The (101) surface plane of Pt4Ag (I4/m, No. 87) (9.9 Å film) was studied in DFT (r2SCAN), where its E_surf equals 2.0 J m⁻².
Within HSE12, the (100) surface of RhAsP (P21) (16.2 Å film) (remark: doubtful: it includes the strain energy of another functional's geometry) is found to have an E_surf of 1.3 J m⁻².
Within r²SCAN+SOC, the (100) surface plane of Mg8Bi (I4/mmm, No. 139) (4.9 Å film) (remark: doubtful: it includes the strain energy of another functional's geometry) is found to have an E_surf of 0.8 J m⁻².
The (110) surface of TiMo2 (I4/mmm) (11.0 Å film) was studied in DFT (LDA) (remark: doubtful: it includes the strain energy of another functional's geometry), where its E_surf equals 2.8 J m⁻².
The (100) surface plane of Hf2Ni2Sn (P42/mnm, No. 136) (7.0 Å film) was studied in HISS (remark: doubtful: it includes the strain energy of another functional's geometry), where its E_surf equals 2.1 J m⁻².
Within DFT (LDA), the (110) surface plane of ScRh4 (I4/m, No. 87) (12.9 Å film) (remark: doubtful: it includes the strain energy of another functional's geometry) is found to have an E_surf of 3.1 J m⁻².
The (11-20) surface plane of Ta3AsP2 (P-6m2, No. 187) (8.3 Å film) was studied in r²SCAN+SOC (remark: doubtful: it includes the strain energy of another functional's geometry), where its E_surf equals 2.5 J m⁻².
The (100) surface of CsSrCl3 (P4/mbm) (11.6 Å film) was studied in DFT (r2SCAN), where its E_surf equals 0.3 J m⁻².
Within SOGGA, the (001) surface plane of Zr2In (C2/m, No. 12) (6.9 Å film) (remark: doubtful: it includes the strain energy of another functional's geometry) is found to have an E_surf of 1.6 J m⁻².
The (001) surface plane of MgV2O6 (C2/c, No. 15) (8.1 Å film) was studied in r²SCAN+rVV10, where its E_surf equals 1.1 J m⁻².
The (11-20) surface of BaReF6 (R-3m) (3.7 Å film) was studied in PBEsol+SOC (remark: doubtful: it includes the strain energy of another functional's geometry), where its E_surf equals 0.2 J m⁻².
The (110) surface plane of L10 CoNi (6.9 Å film) was studied in TM (remark: doubtful: it includes the strain energy of another functional's geometry), where its E_surf equals 3.1 J m⁻².
The (11-20) surface plane of SrBiO3 (R-3, No. 148) (12.2 Å film) was studied in r²SCAN+D3(BJ)-ATM, where its E_surf equals 0.7 J m⁻².
Within EAM (force field), the (101) surface of Ag2Cu3 (I4/mmm) (8.2 Å film) is found to have an E_surf of 1.4 J m⁻².
The (100) surface plane of V6Mo (C2/m, No. 12) (17.8 Å film) was studied in r²SCAN+SOC, where its E_surf equals 3.0 J m⁻².
The (0001) surface of Sr3MnN3 (P63/m) (5.2 Å film) was studied in DFT (r2SCAN), where its E_surf equals 0.7 J m⁻².
The (001) surface plane of BaTeS3 (Pnma, No. 62) (22.0 Å film) was studied in PET-MAD-S 1.6 (machine-learned potential), where its E_surf equals 0.3 J m⁻².
The (100) surface plane of FeTi2Si2 (P4/mbm, No. 127) (6.0 Å film) was studied in BEEF-vdW (remark: doubtful: it includes the strain energy of another functional's geometry), where its E_surf equals 2.4 J m⁻².
Within vdW-DF-cx, the (10-10) surface of MgYNi2Si2 (P-3m1) (17.4 Å film) (remark: doubtful: it includes the strain energy of another functional's geometry) is found to have an E_surf of 2.4 J m⁻².
Within DFT (LDA), the (100) surface plane of MgZr2As2 (P4/mbm, No. 127) (14.6 Å film) (remark: doubtful: it includes the strain energy of another functional's geometry) is found to have an E_surf of 1.6 J m⁻².
The (110) surface plane of Sr2OTe (Cmcm, No. 63) (12.2 Å film) was studied in MACE-MPA-0 (machine-learned potential), where its E_surf equals 0.5 J m⁻².
Within r²SCAN+D3(BJ), the (001) surface plane of CsTeSe3 (P21/c, No. 14) (13.1 Å film) is found to have an E_surf of 0.3 J m⁻².
Within DFT (PBEsol), the (001) surface plane of Cu2HfS2Se (C2/m, No. 12) (13.3 Å film) is found to have an E_surf of 0.4 J m⁻².
The (010) surface plane of Y6CSe3S2 (C2/m, No. 12) (11.6 Å film) was studied in BEEF-vdW (remark: doubtful: it includes the strain energy of another functional's geometry), where its E_surf equals 0.9 J m⁻².